According to r2SCAN + SOC, n-type carriers in Tl3BiCl6 (P42/m) has a highest power factor over relaxation time (300 K) of 5.8 ×10¹⁰ W/(m K² s), a highest power factor over relaxation time (600 K) of 12 ×10¹⁰ W/(m K² s) and a highest power factor over relaxation time (900 K) of 15 ×10¹⁰ W/(m K² s).
At the DFT-r2SCAN level, Ca5Sn2P6 (Pbam) (T/K = 300) shows a lattice thermal conductivity within one 100 nm grain (a) of 1.4 W/(m K), a lattice thermal conductivity within one 100 nm grain (b) of 1.1 W/(m K) and a lattice thermal conductivity within one 100 nm grain (c) of 2.6 W/(m K).
At the DFT-r2SCAN level, Zn2TeO5 (C2/c) (at 300 K) shows a lattice thermal conductivity (a) of 3.3 W/(m K), a lattice thermal conductivity (b) of 2.6 W/(m K) and a lattice thermal conductivity (c) of 4.0 W/(m K).
According to DFT-r2SCAN, monoclinic GaAlO3 (C2/m) has a rms displacement along one axis at 298 K (Ga) of 0.060 Å, a rms displacement along one axis at 298 K (Al) of 0.060 Å and a rms displacement along one axis at 298 K (O) of 0.067 Å.